Computed values

| Formula | Space group | Theory | Remark | Result |
|---|---|---|---|---|
| Cs3CeNd2S6 | C2/m | r2SCAN+rVV10 | 4f levels left out | energy above hull 2 meV/atom; density 4.54 g/cm³; net moment without the 4f moments of Nd 1 μB per formula unit |
| Ti3Al7 | C2/m | r2SCAN | - | volume 15.7 Å³/atom |
| Ca2La3Ru | Immm | r2SCAN | - | elastic constant (C11) 41.5 GPa; elastic constant (C12) 17.8 GPa; elastic constant (C13) 7.7 GPa; elastic constant (C22) 46.5 GPa; elastic constant (C23) 12.3 GPa; elastic constant (C33) 33.4 GPa |
| C16H9MnO6 | P-1 | r2SCAN+rVV10 | - | electrons per atom (filled shells, Mn 3d) 5.9; band centre from the valence band top (filled shells, Mn 3d) -1.31 eV; electrons per atom (filled shells, H 1s) 0.6; band centre from the valence band top (filled shells, H 1s) -6.15 eV; electrons per atom (filled shells, C 2p) 2.6; band centre from the valence band top (filled shells, C 2p) -4.91 eV |
| La2Pd2Cu3 | C2/m | r2SCAN | - | states at the Fermi level 0.44 per eV per atom |
| CsMn(CN)3 | Fm-3m | r2SCAN | - | plasma frequency 1.77 eV; rms Fermi velocity 3.20 ×10⁵ m/s; resistivity times mean free path 54.6 ×10⁻¹⁶ Ω m²; spin polarisation of current -100 % |
| MgRh2Bi | I4/mmm | r2SCAN | - | shear modulus 57.6 GPa; Young's modulus 152 GPa; Poisson ratio 0.32; density 10.9 g/cm³; hydrostatic bulk modulus 139 GPa; universal anisotropy index 0.48 |
| Sc4HfGa5 | P4/mmm | r2SCAN | - | mean Bader charge (Sc) 1.32 e; mean Bader charge (Hf) 0.96 e; mean Bader charge (Ga) -1.25 e |
| RbK2ScI6 | R3 | r2SCAN+rVV10 | - | mean Bader basin volume (Rb) 29.4 Å³; mean Bader basin volume (K) 23.4 Å³; mean Bader basin volume (Sc) 11.5 Å³; mean Bader basin volume (I) 56.9 Å³ |
| LiAg5F6 | C2/m | r2SCAN | - | electron mass (at 13° from the normal to the bc plane) 0.45 m_e; electron mass (along b) 0.48 m_e; electron mass (at 13° from c) 0.51 m_e |
| Sr3Au | Cmcm | r2SCAN+rVV10 | - | theoretical band gap 0.00 eV |
| La3Mg2Cu4 | C2/m | r2SCAN | - | elastic constant (C44) 23.4 GPa; elastic constant (C55) 17.5 GPa; elastic constant (C66) 24.3 GPa; elastic constant (C15) -5.7 GPa; elastic constant (C25) -2.7 GPa; elastic constant (C35) -1.1 GPa |